According to SevenNet-l3i5 (machine-learned potential), the Zr2TiN2(100) surface (C2/m, #12) (t_film = 9.2 Å) has a surface energy per unit area of 1.73 J/m2.

At the r²SCAN+D4 level, the (10-10) surface of K2HF (R-3m) (6.7 Å film) shows a surface energy per unit area of 0.52 J/m2.

At the DFT (r2SCAN) level, the BaNiGe(100) surface (P4/nmm, #129) (t_film = 10.3 Å) shows a surface energy per unit area of 0.72 J/m2.

At the DFT (r2SCAN) level, WCrB2 (I41md, #109) shows a V/N of 9.3 Å3/atom.